At the DLPNO-CCSD(T)/CBS//B3LYP-D4 plus ωB97M-V/SMD solvation level, the splitting of the germanium–oxygen bond of Ge(OH)$_{3}$-OSiH$_{3}$, a cluster mimicking the oxide formed from SiGe, by a water molecule in aqueous solution (no additional explicit waters, 1 M etchant, direct pathway without adduct formation) (remark: this method missed its lab check) shows a Gibbs energy of the reactant complex relative to the separated reactants (25 °C) of 12.8 kJ/mol, a Gibbs energy of the transition state relative to the separated reactants (Ge-O forms, Ge-O breaks and H transfer, 25 °C) of 122.1 kJ/mol and a Gibbs energy of the product complex relative to the separated reactants (25 °C) of 26.2 kJ/mol.
According to LC-ωPBE-D3(BJ)/SMD//B3LYP-D4, the aqueous cleavage of the Zn-Se bond of Zn(OH)(H2O)2-SeH (a cluster model of ZnSe) by OH⁻ (3 further explicit waters, etchant at 1 mol/L, hydrolysis) (remark: this method missed its lab check; includes the metal's uptake of water; the metal may hold too few waters) has a Gibbs energy of the reactant complex relative to the separated reactants (25 °C) of -24.9 kJ/mol, a Gibbs energy of the transition state relative to the separated reactants (Zn-O forms and Zn-Se breaks, 25 °C) of 20.5 kJ/mol and a Gibbs energy of the product complex relative to the separated reactants (25 °C) of 12.4 kJ/mol.
According to PBE0-D3(BJ)/SMD//B3LYP-D4, Si(OH)F$_{2}$-CH$_{3}$ Si-C bond oxidation by H$_{2}$O$_{2}$/F⁻(aq), cluster model of low-k organosilicate glass (3 additional explicit water molecules, 1 M preassociated etchant, stepwise oxidation) (remark: this method missed its lab check) has a Gibbs energy of the reactant complex relative to the separated reactants (25 °C) of 6.4 kJ/mol, a Gibbs energy of the first transition state relative to the separated reactants (Si-O forms and H transfer, 25 °C) of 38.2 kJ/mol, a Gibbs energy of the intermediate relative to the separated reactants (adduct, 25 °C) of 32.5 kJ/mol, a Gibbs energy of the second transition state relative to the separated reactants (C-O forms, Si-C breaks, O-O breaks and H transfer, 25 °C) of 111.5 kJ/mol and a Gibbs energy of the product complex relative to the separated reactants (25 °C) of -324.9 kJ/mol.
According to ωB97M-V/C-PCM//B3LYP-D4, hydrolytic Si–Si scission of SiF$_{3}$-Si(SiH$_{3}$)(GeH$_{3}$)$_{2}$, a cluster model for SiGe, in water (associative pathway in pure water, 3 extra explicit H2O) (remark: this method missed its lab check) has a Gibbs energy of the reactant complex relative to the separated reactants (25 °C) of 30.5 kJ/mol, a Gibbs energy of the first transition state relative to the separated reactants (Si-O forms and H transfer, 25 °C) of 56.0 kJ/mol, a Gibbs energy of the intermediate relative to the separated reactants (adduct, 25 °C) of 24.0 kJ/mol, a Gibbs energy of the second transition state relative to the separated reactants (Si-Si breaks and 2 H transfers, 25 °C) of 86.2 kJ/mol and a Gibbs energy of the product complex relative to the separated reactants (25 °C) of -70.5 kJ/mol.
According to LC-ωPBE-D3(BJ)/SMD//B3LYP-D4, the HF-induced splitting of the Si–N bond in a water-solvated silicon nitride cluster (Si(NH$_{2}$)$_{3}$-NH$_{2}$) (no additional explicit waters, 1 M etchant, associative pathway) (remark: this method missed its lab check) has a Gibbs energy of the reactant complex relative to the separated reactants (25 °C) of -26.2 kJ/mol, a Gibbs energy of the first transition state relative to the separated reactants (Si-F forms and H transfer, 25 °C) of 10.9 kJ/mol, a Gibbs energy of the intermediate relative to the separated reactants (adduct, 25 °C) of -65.2 kJ/mol, a Gibbs energy of the second transition state relative to the separated reactants (Si-N breaks, 25 °C) of -48.2 kJ/mol and a Gibbs energy of the product complex relative to the separated reactants (25 °C) of -72.9 kJ/mol.
According to ωB97M-V/SMD//B3LYP-D4, scission of the Hf–O linkage in Hf(OH)$_{3}$–OY(OH)$_{2}$(H$_{2}$O) (cluster representing doped or mixed HfO$_{2}$) by H$_{2}$O$_{2}$ in water, with no O–O cleavage of the etchant (3 added explicit waters, c(etchant) = 1 mol/L, via initial addition of the new group to the metal) (remark: this method missed its lab check; includes the metal's uptake of water; the metal may hold too few waters; forms with a further bridge, which can be much lower, were left out) has a Gibbs energy of the reactant complex relative to the separated reactants (25 °C) of -106.3 kJ/mol, a Gibbs energy of the first transition state relative to the separated reactants (Hf-O forms and H transfer, 25 °C) of -91.2 kJ/mol, a Gibbs energy of the first intermediate relative to the separated reactants (with the bond whole and a new group other than water on the metal, 25 °C) of -131.1 kJ/mol, a Gibbs energy of the second transition state relative to the separated reactants (2 H transfers, 25 °C) of -113.0 kJ/mol, a Gibbs energy of the second intermediate relative to the separated reactants (with the bond whole and a new group other than water on the metal, 25 °C) of -137.8 kJ/mol and a Gibbs energy of the third transition state relative to the separated reactants (Hf-O breaks, 25 °C) of -76.5 kJ/mol.
According to ωB97M-V/C-PCM//B3LYP-D4, oxidation of SiH$_{2}$(NH$_{2}$)-H at its Si-H bond by HO$_{2}$⁻ in aqueous solution (cluster model of H-rich nitride or polysilazane) (3 additional explicit water molecules, 1 M etchant, stepwise oxidation) (remark: this method missed its lab check) has a Gibbs energy of the reactant complex relative to the separated reactants (25 °C) of 16.6 kJ/mol, a Gibbs energy of the first intermediate relative to the separated reactants (adduct, 25 °C) of 10.5 kJ/mol, a Gibbs energy of the second transition state relative to the separated reactants (H transfer, 25 °C) of 19.9 kJ/mol, a Gibbs energy of the second intermediate relative to the separated reactants (adduct, 25 °C) of -17.2 kJ/mol, a Gibbs energy of the third transition state relative to the separated reactants (Si-O forms, 25 °C) of 27.3 kJ/mol and a Gibbs energy of the third intermediate relative to the separated reactants (adduct, 25 °C) of -10.8 kJ/mol.
According to DLPNO-CCSD(T)/CBS//B3LYP-D4 plus ωB97M-V/SMD solvation, the aqueous wet-etch step in which water breaks the Si-Cl bond of the post-halogen-etch silicon model cluster Si(SiH$_{3}$)$_{3}$-Cl (no additional explicit waters, 1 M etchant, direct pathway without adduct formation) (remark: this method missed its lab check) has a Gibbs energy of the reactant complex relative to the separated reactants (25 °C) of 18.0 kJ/mol, a Gibbs energy of the transition state relative to the separated reactants (Si-O forms, Si-Cl breaks and H transfer, 25 °C) of 114.4 kJ/mol and a Gibbs energy of the product complex relative to the separated reactants (25 °C) of 38.0 kJ/mol.
According to PBE0-D3(BJ)/SMD//B3LYP-D4, Ge–Si bond cleavage in GeH$_{2}$(SiH$_{3}$)-SiH$_{3}$ (a cluster model of SiGe) by F⁻ in aqueous solution (1 M etchant, +4 explicit H2O, direct reaction, no adduct formed) (remark: this method missed its lab check) has a Gibbs energy of the reactant complex relative to the separated reactants (25 °C) of 22.3 kJ/mol, a Gibbs energy of the first transition state relative to the separated reactants (Ge-F forms, Ge-O forms and Ge-Si breaks, 25 °C) of 173.8 kJ/mol, a Gibbs energy of the intermediate relative to the separated reactants (with the bond broken and a new group on the center, 25 °C) of 168.4 kJ/mol, a Gibbs energy of the second transition state relative to the separated reactants (Ge-F breaks and H transfer, 25 °C) of 171.1 kJ/mol and a Gibbs energy of the product complex relative to the separated reactants (25 °C) of 55.0 kJ/mol.
According to ωB97M-V/SMD//B3LYP-D4, the aqueous reaction between HF and Si(OH)$_{3}$-CH$_{2}$Si(OH)$_{3}$ (a cluster analogue of SiC or SiCO) that breaks the Si–C linkage (1 M etchant, 3 more waters treated explicitly, associative channel) (remark: this method missed its lab check) has a Gibbs energy of the reactant complex relative to the separated reactants (25 °C) of 23.8 kJ/mol, a Gibbs energy of the first transition state relative to the separated reactants (Si-F forms and H transfer, 25 °C) of 70.5 kJ/mol, a Gibbs energy of the intermediate relative to the separated reactants (adduct, 25 °C) of 60.0 kJ/mol, a Gibbs energy of the second transition state relative to the separated reactants (Si-C breaks and 3 H transfers, 25 °C) of 147.8 kJ/mol and a Gibbs energy of the product complex relative to the separated reactants (25 °C) of -87.5 kJ/mol.
At the PBE0-D3(BJ)/SMD//B3LYP-D4 level, the breaking of the Si-C bond in a cluster model of SiC or SiCO, Si(OH)$_{3}$-CH$_{2}$Si(OH)$_{3}$, by H2O in the aqueous phase (associative pathway in pure water, 3 extra explicit H2O) (remark: this method missed its lab check) shows a Gibbs energy of the reactant complex relative to the separated reactants (25 °C) of 2.1 kJ/mol, a Gibbs energy of the intermediate relative to the separated reactants (adduct, 25 °C) of 95.4 kJ/mol, a Gibbs energy of the second transition state relative to the separated reactants (Si-C breaks and 3 H transfers, 25 °C) of 164.0 kJ/mol and a Gibbs energy of the product complex relative to the separated reactants (25 °C) of -75.1 kJ/mol.
At the PBE0-D3(BJ)/SMD//B3LYP-D4 level, Sn-O bond breaking by HF$_{2}$⁻(aq) in SnO$_{2}$ modeled as a Sn(OH)$_{2}$F-OSn(OH)$_{3}$ cluster (3 added explicit waters, c(etchant) = 1 mol/L, via initial addition of the new group to the metal) (remark: this method missed its lab check; includes the metal's uptake of water; the metal may hold too few waters; forms with a further bridge, which can be much lower, were left out) shows a Gibbs energy of the reactant complex relative to the separated reactants (25 °C) of -88.4 kJ/mol, a Gibbs energy of the first transition state relative to the separated reactants (Sn-F forms and H transfer, 25 °C) of -68.3 kJ/mol, a Gibbs energy of the first intermediate relative to the separated reactants (with the bond whole and a new group other than water on the metal, 25 °C) of -112.9 kJ/mol, a Gibbs energy of the second transition state relative to the separated reactants (Sn-F forms and H transfer, 25 °C) of -74.5 kJ/mol, a Gibbs energy of the second intermediate relative to the separated reactants (with the bond whole and a new group other than water on the metal, 25 °C) of -148.0 kJ/mol and a Gibbs energy of the third transition state relative to the separated reactants (Sn-O forms and Sn-O breaks, 25 °C) of -63.0 kJ/mol.
At the r²SCAN-D4/SMD//B3LYP-D4 level, Si–O bond cleavage in Si(OSiH$_{3}$)F$_{2}$-OSiH$_{3}$ (a cluster model of SiO$_{2}$) by F⁻ in aqueous solution (1 M etchant, 6 more waters treated explicitly, associative channel) (remark: this method missed its lab check) shows a Gibbs energy of the reactant complex relative to the separated reactants (25 °C) of 11.0 kJ/mol, a Gibbs energy of the first intermediate relative to the separated reactants (adduct, 25 °C) of -16.4 kJ/mol, a Gibbs energy of the second transition state relative to the separated reactants (Si-O forms, 25 °C) of 10.5 kJ/mol, a Gibbs energy of the second intermediate relative to the separated reactants (adduct, 25 °C) of -6.0 kJ/mol, a Gibbs energy of the third transition state relative to the separated reactants (2 H transfers, 25 °C) of 14.2 kJ/mol and a Gibbs energy of the third intermediate relative to the separated reactants (adduct, 25 °C) of 5.9 kJ/mol.
According to r²SCAN-D4/SMD//B3LYP-D4, In–N bond cleavage in InF$_{2}$(H$_{2}$O)-NHIn(OH)$_{2}$(H$_{2}$O) (a cluster model of InN) by H$_{3}$PO$_{4}$ in aqueous solution (3 added explicit waters, c(etchant) = 1 mol/L, via initial addition of the new group to the metal) (remark: this method missed its lab check; includes the metal's uptake of water; the metal may hold too few waters; forms with a further bridge, which can be much lower, were left out) has a Gibbs energy of the reactant complex relative to the separated reactants (25 °C) of -105.1 kJ/mol, a Gibbs energy of the first transition state relative to the separated reactants (In-O forms, 25 °C) of -90.2 kJ/mol, a Gibbs energy of the intermediate relative to the separated reactants (with the bond whole and a new group other than water on the metal, 25 °C) of -119.1 kJ/mol, a Gibbs energy of the second transition state relative to the separated reactants (In-N breaks and H transfer, 25 °C) of -41.5 kJ/mol and a Gibbs energy of the product complex relative to the separated reactants (25 °C) of -142.8 kJ/mol.
At the PBE0-D3(BJ)/SMD//B3LYP-D4 level, the aqueous cleavage of the Sn-O bond of Sn(CH3)2(OH)-OSn(OH)2CH3 (a cluster model of a tin-oxo resist) by F⁻ (3 added explicit waters, c(etchant) = 1 mol/L, via initial addition of the new group to the metal) (remark: this method missed its lab check; includes the metal's uptake of water; the metal may hold too few waters; forms with a further bridge, which can be much lower, were left out) shows a Gibbs energy of the reactant complex relative to the separated reactants (25 °C) of 16.0 kJ/mol, a Gibbs energy of the first transition state relative to the separated reactants (Sn-F forms and Sn-O breaks, 25 °C) of 22.5 kJ/mol, a Gibbs energy of the intermediate relative to the separated reactants (with the bond whole and a new group other than water on the metal, 25 °C) of 2.4 kJ/mol and a Gibbs energy of the product complex relative to the separated reactants (25 °C) of 17.3 kJ/mol.
According to r²SCAN-D4/SMD//B3LYP-D4, the aqueous cleavage of the Ge-Si bond of GeH2F-SiH3 (a cluster model of SiGe) by F⁻ (3 further explicit waters, etchant at 1 mol/L, direct path with no adduct) (remark: this method missed its lab check) has a Gibbs energy of the reactant complex relative to the separated reactants (25 °C) of 34.4 kJ/mol, a Gibbs energy of the first transition state relative to the separated reactants (Ge-F forms, Ge-O forms and Ge-Si breaks, 25 °C) of 143.6 kJ/mol, a Gibbs energy of the intermediate relative to the separated reactants (with the bond broken and a new group on the center, 25 °C) of 129.5 kJ/mol, a Gibbs energy of the second transition state relative to the separated reactants (H transfer, 25 °C) of 122.1 kJ/mol and a Gibbs energy of the product complex relative to the separated reactants (25 °C) of -8.7 kJ/mol.